Calculated properties

According to PBEsol+U+D3(BJ)-ATM, Sr2TiSnO6 (space group #87) (remark: doubtful: the cell and its end members may not have kept one structure) has an energy of mixing ΔE_mix (reference states: SrTiO3 and SrSnO3, both in space group I4/mcm) of 3.647 meV/atom.